According to r2SCAN, W substituting for Zr in HfZrN2 [P-6m2] (1 in 9) has a DOS near EF (about ±0.4 eV) of 0.262 states/eV per atom. At the PBEsol level, CaPd2Sn [Pmmn, orthorhombic] shows an atomic volume of 21 Å^3/atom. At the BEEF-vdW level, Al5Ba4GaSr [P-6m2, hexagonal] shows a DOS near EF (about ±0.4 eV) of 0.695 states/eV per atom. At the HISS level, FeHf4 [I4/m, tetragonal] shows a calculated Eg of 0.0 eV. At the PBEsol level, the CGe4 (110) surface [C2/m, monoclinic] (10.8 Å thin film) shows a DOS near EF (about ±0.2 eV) of 0.186 states/eV per atom. According to r2SCAN+D3(BJ)-ATM, Ba at the Rb position in Cs4CuO2RbSe [P4/mmm, tetragonal] (1-in-4 replacement) has a net magnetic moment of the simulation cell (spin only) of 0.980 μB and a largest local spin magnetic moment μ_spin of 0.012 μB. At the optB88-vdW level, the (10-10) surface of Zr6CuTe2 [P-62m] (19.7 Å film) (remark: doubtful: it includes the strain energy of another functional's geometry) shows a surface energy of 1.3 J m-2. According to LDA, the BrCl6Cs2Cu (100) surface [I4/mmm, tetragonal] (15.0 Å thin film) has a conduction band minimum below the vacuum level of 6.2 eV. According to HSE06, In substituting for Zn (site 2 of 2) in Rh3Zn [R-3m] (1 in 9) (remark: doubtful: it includes the strain energy of another functional's geometry) has a substitutional energy of -0.1 eV. At the HSE06 level, SrIrZnO5 [C2/c] shows a DOS near EF (about ±0.4 eV) of 0.009 states/eV per atom and a largest local spin magnetic moment μ_spin of 1.386 μB. At the Hartree-Fock level, Al2Br5ISn [P1, triclinic] (remark: doubtful: it includes the strain energy of another functional's geometry) shows an alloy formation enthalpy from the R3 parent compounds Al2SnI6 and Al2SnBr6 of -4.318 meV atom⁻¹. At the PBEsol level, Zn at the Au position in AgAuCuPd [P4mm, tetragonal] (1-in-8 replacement) shows a substitutional energy of -0.3 eV.